Computed values

crystal & case & functional & remark & result \\
\hline
pre-reaction complex of the gas-phase protolysis SiH(CH3)(OH)2 + H2O → SiH(OH)3 + CH4 & spin-zero state & PW6B95-D3(BJ)//ωB97X-D3(BJ) & not checked against measurements & relative enthalpy ΔH at 298 K (isolated reactants taken as zero) -24.2 kJ mol⁻¹ \\
clean Ge(100)-p(2×2) with buckled dimers & C atom (in C2H5; bonded to 2 H and C, and to Ge of the surface; one of 2 alike) of the adsorbed product of the step ZnEt* → Zn* + Et* (earlier: ZnEt2 dissociates at its bond to Et), areal coverage of 0.78 per square nanometer & PBEsol ΔSCF on r2SCAN+rVV10 geometries & its lab check passed, but had no case like this; the product may have lower forms & C 1s core ionization energy (relative to the vacuum level of the surface with no adsorbate, calibrated using one experimental peak) 288.74 eV \\
wurtzite GaN & pair made of a cadmium substitutional on gallium and a cadmium substitutional on gallium, charge +1, spin 3/2, about C1 symmetry, nucleus: Ga with 4 N at 1.94 Å, 5.18 Å from the atom with the most spin & PBEsol on HSE06 geometries & - & CQ(⁶⁹Ga) 5.67 MHz; spin density integrated over the atom's Voronoi cell 0.001 electrons \\
C2H4* on Ir(100) & supercell area of 1.19 nm² & rev-vdW-DF2 & a forced packing, past saturation & average adsorption energy per adsorbate at a coverage of 7.6 nm⁻² (negative if bound) -0.82 eV \\